- cubic perovskite cesium cadmium fluoride (space group No. 221), +3% biaxial strain in the (111) plane: GW (G0W0 from PBE) calculated smallest direct gap 6.742 eV
- ordered W₀.₇₅Mo₀.₂₅Te₂ (space group No. 187), -1.5% biaxial strain in the (0001) plane: HSE06@PBE calculated smallest direct gap 1.584 eV